{"formula": "gaseous MgH(NEt2)", "case": "name: (diethylamido)hydridomagnesium", "xc": "ωB97X-D3(BJ)", "distance between the central Mg atom and a coordinating H atom [Å]": 1.700, "d(Mg–N) [Å]": 1.906, "H–Mg–N interatomic angle [°]": 180}